First-principles data

PSG with a cation fraction P/(P + Si) of 1/9 (model Si32P4O74), reaction P-O + H2 → P-H + H-O of one molecule with one P-O bond, at one 1.55 Å bond picked as typical, with the attacked P bonded to 4 O, and the leaving O to 1 P and 1 Si at an angle of 145° to the bond, before the molecule comes | r2SCAN+rVV10 (remark: the glass is a bond-switching model) | Bader effective charge of the P being attacked: 3.76 e | atoms-in-molecules (AIM) net charge of the leaving oxygen: -1.60 e
borophosphosilicate glass with three B and two P to 14 Si (modelled as Si28B6P4O75), reaction P=O + NH3 → P(NH2)-OH of one molecule with one P=O bond, at one 1.45 Å bond picked as typical, with the attacked P bonded to O at 1.45, O at 1.56, O at 1.57 and O at 1.58 Å, and the double bond's O to 1 P, in the product | r2SCAN+rVV10 (remark: the glass is a bond-switching model) | Bader effective charge of the P being attacked: 3.74 e | net charge of the double-bond O atom (Bader partitioning): -1.42 e | net atomic charge of the molecule's N from Bader analysis: -1.47 e | net atomic charge of the transferred H from Bader analysis: 0.67 e